Q: What does PBEsol ΔSCF on r²SCAN+rVV10 geometries give for a C atom (bonded to 3 H and N; one of 8 alike) of intact adsorbed Ti(NMe2)4 on clean GaN(10-10) surface (coverage 1.01 × 10¹⁴ cm⁻²) (remark: its lab check passed, but had no case like this; partly dissociated, with a bond stretched by over 18%)?
A: The E_B(C 1s) (adsorbate-free surface E_vac = 0, calibrated to one experimental line) is 290.56 eV.